Within DFT (LDA), a neutral vacant Hf site (Va_Hf) (next to 1 C and 3 N) in Hf2CN [R3m] (supercell size: 28 atoms, reference: pure elements) (remark: doubtful: it includes the strain energy of another functional's geometry) is found to have a formation energy of 4.37 eV. Within r²SCAN+SOC, a neutral Cu antisite on the Hf site (Cu_Hf) in HfCuAl2 [P4/mmm] (supercell size: 32 atoms, reference: pure elements) (remark: doubtful: it includes the strain energy of another functional's geometry) is found to have a formation energy of 2.14 eV. The neutral B interstitial (B_i) in CaY2SnN [P4/mmm] (supercell size: 30 atoms, reference: pure elements) was studied in SevenNet-0 (machine-learned potential), where its formation energy equals 1.11 eV. A neutral vacant Cr site (Va_Cr) in zircon-type LuCrO4 (supercell size: 36 atoms, reference: pure elements) was studied in hybrid DFT (HSE06) (remark: doubtful: it includes the strain energy of another functional's geometry), where its formation energy equals 12.52 eV. A neutral Sn antisite on the Rh site (Sn_Rh) in LaIrRhSnP [P4/nmm] (supercell size: 30 atoms, reference: pure elements) was studied in hybrid DFT (HSE06) (remark: doubtful: it includes the strain energy of another functional's geometry), where its formation energy equals 2.97 eV. A neutral Te-on-Hg antisite in CsRbHgTe [F-43m] (32-atom cell, from the pure elements) was studied in DFT (r2SCAN), where its formation energy equals 0.82 eV. A neutral vacant Sc site (Va_Sc) in ScZrP2 [R-3m] (supercell size: 52 atoms, reference: pure elements) was studied in DFT-PBEsol (remark: doubtful), where its formation energy equals 4.28 eV. A neutral Ru antisite on the P site (Ru_P) in Ru3P2 [P-3m1] (30-atom supercell, P-rich conditions) was studied in DFT (LDA) (remark: doubtful: it includes the strain energy of another functional's geometry), where its formation energy equals 4.68 eV. A neutral vacant Cu site (Va_Cu) in LaAgCuZn3 [P-6m2] (supercell size: 36 atoms, reference: pure elements) was studied in MACE-MPA-0 (machine-learned potential), where its formation energy equals 0.76 eV. Within DFT (LDA), a neutral Sb antisite on the As site (Sb_As) (site 4 of 5) in In3Al4As5Sb2 [Cm] (supercell size: 42 atoms, reference: pure elements) (remark: doubtful: it includes the strain energy of another functional's geometry) is found to have a formation energy of 0.31 eV. A neutral K interstitial (K_i) in K2CuBr3 [Pnma] (supercell size: 48 atoms, reference: pure elements) was studied in hybrid DFT (HSE06) (remark: doubtful: it includes the strain energy of another functional's geometry), where its formation energy equals 1.70 eV. A neutral vacant Sr site (Va_Sr) in Sr2Rh4Sn3Bi [P-4m2] (supercell size: 30 atoms, reference: pure elements) was studied in PET-OMAD-S (machine-learned potential), where its formation energy equals 3.43 eV. A neutral vacant N site (Va_N) (site 1 of 2) in YHf5N6 [C2/m] (supercell size: 36 atoms, reference: pure elements) was studied in hybrid DFT (HSE06) (remark: doubtful: it includes the strain energy of another functional's geometry), where its formation energy equals 3.34 eV. A neutral W antisite on the Mo site (W_Mo) (site 1 of 3) in NbWMo6 [P4/mmm] (supercell size: 32 atoms, reference: pure elements) was studied in DFT (r2SCAN), where its formation energy equals -0.03 eV. Within vdW-DF2, a neutral Mg antisite on the Zn site (Mg_Zn) (site 5 of 5) in MgZn5S2Se4 [Cm] (supercell size: 24 atoms, reference: pure elements) (remark: doubtful: it includes the strain energy of another functional's geometry) is found to have a formation energy of -1.19 eV. A neutral S vacancy in YAlO2S [P4mm] (40-atom cell, from the pure elements) was studied in DFT (r2SCAN), where its formation energy equals 5.03 eV. A neutral Y antisite on the In site (Y_In) (site 1 of 4) in MgY2In9 [P4/mmm] (supercell size: 24 atoms, reference: pure elements) was studied in DFT-PBEsol, where its formation energy equals -0.80 eV. A neutral Te vacancy in MgHgTe2 [P-4m2] (32-atom cell, from the pure elements) was studied in AM05 (remark: doubtful: it includes the strain energy of another functional's geometry), where its formation energy equals 2.19 eV. A neutral vacant Cu site (Va_Cu) in IrCuB [Fdd2] (supercell size: 24 atoms, reference: pure elements) was studied in vdW-DF3-opt1 (remark: doubtful: it includes the strain energy of another functional's geometry), where its formation energy equals 0.87 eV. A neutral vacant Ga site (Va_Ga) (site 3 of 4) in Ga2PSb [P1] (supercell size: 32 atoms, reference: pure elements) was studied in DFT-PBEsol, where its formation energy equals 2.01 eV. A neutral As antisite on the Al site (As_Al) (next to 1 As and 3 P) in Al2PAs [C2] (supercell size: 36 atoms, reference: pure elements) was studied in DFT (r2SCAN), where its formation energy equals 2.97 eV. A neutral As interstitial (As_i) in In4Ga3As4Sb3 [Cm] (supercell size: 42 atoms, reference: pure elements) was studied in PET-MAD-S 1.6+D3(BJ) (machine-learned potential) (remark: doubtful: the cell, or its vacuum, may be too small for this result), where its formation energy equals 2.48 eV. Within DFT-PBEsol, a neutral vacant Se site (Va_Se) (site 3 of 5) in Be2Zn3Se5 [R3m] (supercell size: 40 atoms, reference: pure elements) is found to have a formation energy of 3.44 eV. Within DFT (r2SCAN), a neutral vacant Ta site (Va_Ta) (next to 8 Mo and 6 Ta) in Ta3Mo5 [I4mm] (32-atom supercell, Mo-rich conditions) is found to have a formation energy of 4.13 eV.